Calculated properties

indium gallium zinc oxide (R3m, No. 160), Si-for-Ga substitution, ordered host, 1×10²⁰ defects per cm³ in charge state +1, at 300 K, within the RTA, excluding free-carrier scattering by PBEsol (partly with r2SCAN force constants) + T-matrix and Boltzmann transport (remark: the same calculation in r2SCAN missed its lab check on dopants that give free carriers; the defect's scattering is probably a little low; the real, disordered material conducts heat much less well) → mean free path below which phonons carry 50% of the heat 180 nm